First-principles data

PET-MAD-S 1.6 (machine-learned potential) gives Ba3Ca4 in I4/mmm, #139 (remark: doubtful: it relaxed to a cell whose proportions differ from the given one's by over 8%) a bulk modulus K of 12 GPa.
r2SCAN predicts that Se substituting for Cl in a sheet of CoO8Cl2 (1 in 6) (remark: doubtful) has a workfunction of 7.71 eV.
r2SCAN gives substitutional vanadium on the Mg site in B8 MgTe (1 in 36) a total magnetic moment per cell of 3 μB and a largest on-site spin moment of 2.787 μB.
r2SCAN predicts that neutral Ga(Al) (next to 1 As and 5 P) in GaAl6P3As4 in P-1, #2 (28-atom cell, from the pure elements) has an E_f of 0.66 eV.
PBEsol predicts that Au(Hf) in tetragonal SrHfO3 (1 in 8) (remark: doubtful) has an energy of substitution of 11.47 eV.
PBEsol predicts that the Nb2Ti3C5 (1 1 0) surface in C2/m, #12 (8.7 Å film) has a workfunction of 3.61 eV.
HSE06 gives Al substituting for Ti in ilmenite NiTiO3 in R-3 (1 in 8) (remark: not the ground state) a calculated width of the largest electronic gap close to E_F of 3.481 eV, a calculated HOMO-LUMO gap of 0.077 eV, a total magnetic moment per cell of 15 μB and a largest on-site spin moment of 1.728 μB.
HSE06 gives the GeSiCSn (0 1 0) surface in Pmm2, #25 (16.9 Å film) (remark: doubtful) a mean density of states in a window of roughly ±0.2 eV centred on E_F of 0.190 states/eV per atom.
r2SCAN predicts that ordered Hf0.5Ti1.5VSi2Ge in Pmm2, #25 has an E_f of -0.39 eV per atom.
HSE06 predicts that the ScNiGa2 (0 1 0) surface in Cmcm, #63 (14.2 Å film) has a calculated bandgap of 0.00 eV.
HSE12 predicts that a slab cut parallel to the (11-20) plane of Ga4N3P (about 8 Å thick (on the ordered crystal's own axes)) (remark: doubtful: this k-mesh is coarse for a metal) has an IP of 5.37 eV.
HSE06 predicts that the (010) surface of Mg3Au2Zn4 in C2/m (8.5 Å film) has a workfunction of 4.04 eV.
r2SCAN predicts that N substituting for O in CrSnO2 in R-3m (1 in 14) has a cell length a of 3.054 Å, a unit-cell parameter c of 19.49 Å, an average bond length at the dopant site (3 nearest neighbors) of 1.986 Å and a change in cell volume per atom of -0.959 %.
GAM gives Al9Ni4Pt2 in R3, #146 an E_f of -0.37 eV per atom.
HSE03 predicts that the Ca2PtAu (1 1 0) surface in P4/mmm, #123 (7.4 Å film) (remark: doubtful: it includes the strain energy of another functional's geometry) has a surface energy of 0.69 J/m².
AM05 predicts that Ge(Nb) in orthorhombic perovskite KNbO3 (1 in 8) (remark: doubtful: it includes the strain energy of another functional's geometry) has an energy of substitution of 5.87 eV.